| compound | system | functional | remark | result |
|---|---|---|---|---|
| Zn and Ta co-doped wurtzite GaN (33.3% and 16.7% of cation sites, respectively) | σ = 0, monodomain, single SQS configuration, Ga₂₄Zn₁₆Ta₈N₄₈ | hybrid DFT (HSE06) | not checked against measurements | elastic stiffness coefficient c11 (Voigt notation) 279 GPa; elastic stiffness coefficient c12 (Voigt notation) 123 GPa; elastic stiffness coefficient c13 (Voigt notation) 99 GPa; elastic stiffness coefficient c33 (Voigt notation) 245 GPa; elastic stiffness coefficient c44 (Voigt notation) 73 GPa |
| B-doped wurtzite AlN with B on 25% of cation sites, filling adjacent (0001) planes one after another | no applied stress or strain, Al₃₆B₁₂N₄₈ cell, mono-domain | DFT (r2SCAN) | not checked against measurements | elastic stiffness coefficient c11 (Voigt notation) 357 GPa; elastic stiffness coefficient c12 (Voigt notation) 114 GPa; elastic stiffness coefficient c13 (Voigt notation) 113 GPa; elastic stiffness coefficient c33 (Voigt notation) 416 GPa; elastic stiffness coefficient c44 (Voigt notation) 115 GPa |
| polar orthorhombic (Pca21) ZrO2 with C on 3.12% of the cation sites | stress-free, one quasi-random Zr31CO64 cell, single domain, axis 1 the long one and 3 along the polarization as counted from fluorite | r2SCAN+rVV10 | not checked against measurements | elastic stiffness coefficient c11 (Voigt notation) 357 GPa; elastic stiffness coefficient c22 (Voigt notation) 368 GPa; elastic stiffness coefficient c33 (Voigt notation) 370 GPa; elastic stiffness coefficient c23 (Voigt notation) 124 GPa; elastic stiffness coefficient c13 (Voigt notation) 111 GPa; elastic stiffness coefficient c12 (Voigt notation) 137 GPa |
| polar orthorhombic (Pca21) Hf0.5Zr0.5O2 with Sc on 12.5% of the cation sites and Nb on 12.5% of the cation sites | stress-free, one quasi-random Hf12Zr12Sc4Nb4O64 cell, single domain, axis 1 the long one and 3 along the polarization as counted from fluorite | DFT (LDA) | not checked against measurements | elastic stiffness coefficient c11 (Voigt notation) 396 GPa; elastic stiffness coefficient c22 (Voigt notation) 393 GPa; elastic stiffness coefficient c33 (Voigt notation) 376 GPa; elastic stiffness coefficient c23 (Voigt notation) 131 GPa; elastic stiffness coefficient c13 (Voigt notation) 120 GPa; elastic stiffness coefficient c12 (Voigt notation) 158 GPa |
| Zn and Si co-doped wurtzite Al₀.₆₇Sc₀.₃₃N (8.33% and 8.33% of cation sites, respectively) | σ = 0, monodomain, single SQS configuration, Al₂₄Sc₁₆Si₄Zn₄N₄₈ | hybrid DFT (HSE06) | not checked against measurements | elastic stiffness coefficient c11 (Voigt notation) 303 GPa; elastic stiffness coefficient c12 (Voigt notation) 144 GPa; elastic stiffness coefficient c13 (Voigt notation) 130 GPa; elastic stiffness coefficient c33 (Voigt notation) 207 GPa; elastic stiffness coefficient c44 (Voigt notation) 96 GPa |
| polar Pca2₁ phase of ZrO₂ with 6.25 cat.% Fe and compensating vacancies on 1.56% of O sites | zero stress, single Zr₃₀Fe₂O₆₃ SQS, single domain, axis 1 ∥ long axis, axis 3 ∥ P (fluorite reference) | r2SCAN+rVV10 | not checked against measurements | elastic stiffness coefficient c11 (Voigt notation) 345 GPa; elastic stiffness coefficient c22 (Voigt notation) 377 GPa; elastic stiffness coefficient c33 (Voigt notation) 380 GPa; elastic stiffness coefficient c23 (Voigt notation) 129 GPa; elastic stiffness coefficient c13 (Voigt notation) 107 GPa; elastic stiffness coefficient c12 (Voigt notation) 139 GPa |
| polar Pca2₁ phase of Hf₀.₅Zr₀.₅O₂ with 6.25 cat.% Lu and compensating vacancies on 1.56% of O sites | zero stress, single Hf₁₅Zr₁₅Lu₂O₆₃ SQS, single domain, axis 1 ∥ long axis, axis 3 ∥ P (fluorite reference) | hybrid DFT (HSE06) | not checked against measurements | elastic stiffness coefficient c11 (Voigt notation) 354 GPa; elastic stiffness coefficient c22 (Voigt notation) 398 GPa; elastic stiffness coefficient c33 (Voigt notation) 398 GPa; elastic stiffness coefficient c23 (Voigt notation) 130 GPa; elastic stiffness coefficient c13 (Voigt notation) 106 GPa; elastic stiffness coefficient c12 (Voigt notation) 139 GPa |
| Y-substituted wurtzite Al₀.₈₃Sc₀.₁₇N (2.08% cation-site substitution) | σ = 0, monodomain, single SQS configuration, Al₃₉Sc₈YN₄₈ | hybrid DFT (HSE06) | not checked against measurements | elastic stiffness coefficient c11 (Voigt notation) 343 GPa; elastic stiffness coefficient c12 (Voigt notation) 144 GPa; elastic stiffness coefficient c13 (Voigt notation) 126 GPa; elastic stiffness coefficient c33 (Voigt notation) 277 GPa; elastic stiffness coefficient c44 (Voigt notation) 106 GPa |
| polar Pca2₁ phase of Hf₀.₅Zr₀.₅O₂ with 12.5 cat.% Bi and compensating vacancies on 3.12% of O sites | zero stress, single Hf₁₄Zr₁₄Bi₄O₆₂ SQS, single domain, axis 1 ∥ long axis, axis 3 ∥ P (fluorite reference) | DFT (LDA) | not checked against measurements | elastic stiffness coefficient c11 (Voigt notation) 326 GPa; elastic stiffness coefficient c22 (Voigt notation) 334 GPa; elastic stiffness coefficient c33 (Voigt notation) 329 GPa; elastic stiffness coefficient c23 (Voigt notation) 121 GPa; elastic stiffness coefficient c13 (Voigt notation) 115 GPa; elastic stiffness coefficient c12 (Voigt notation) 139 GPa |
| hexagonal wurtzite AlN having Mg on 12.5% of its cation sites and compensating vacancies on 4.17% of its N sites | σ = 0, monodomain, single SQS configuration, Al₄₂Mg₆N₄₆ | r2SCAN+rVV10 | not checked against measurements | elastic stiffness coefficient c11 (Voigt notation) 337 GPa; elastic stiffness coefficient c12 (Voigt notation) 128 GPa; elastic stiffness coefficient c13 (Voigt notation) 104 GPa; elastic stiffness coefficient c33 (Voigt notation) 297 GPa; elastic stiffness coefficient c44 (Voigt notation) 102 GPa |
| polar orthorhombic ZrO₂ (space group Pca2_1) with 6.25% of the cations replaced by Gd and 6.25% by Ta | zero stress, single Zr₂₈Gd₂Ta₂O₆₄ SQS, single domain, axis 1 ∥ long axis, axis 3 ∥ P (fluorite reference) | hybrid DFT (HSE06) | not checked against measurements | elastic stiffness coefficient c11 (Voigt notation) 331 GPa; elastic stiffness coefficient c22 (Voigt notation) 393 GPa; elastic stiffness coefficient c33 (Voigt notation) 384 GPa; elastic stiffness coefficient c23 (Voigt notation) 128 GPa; elastic stiffness coefficient c13 (Voigt notation) 97 GPa; elastic stiffness coefficient c12 (Voigt notation) 128 GPa |
| Pca2_1 ZrO₂:Si with 3.12% Si on the cation sublattice and 1.56% uncompensated O vacancies on the O sublattice | zero stress, single Zr₃₁SiO₆₃ SQS, single domain, axis 1 ∥ long axis, axis 3 ∥ P (fluorite reference) | DFT (PBEsol) | not checked against measurements | elastic stiffness coefficient c11 (Voigt notation) 347 GPa; elastic stiffness coefficient c22 (Voigt notation) 366 GPa; elastic stiffness coefficient c33 (Voigt notation) 349 GPa; elastic stiffness coefficient c23 (Voigt notation) 127 GPa; elastic stiffness coefficient c13 (Voigt notation) 110 GPa; elastic stiffness coefficient c12 (Voigt notation) 142 GPa |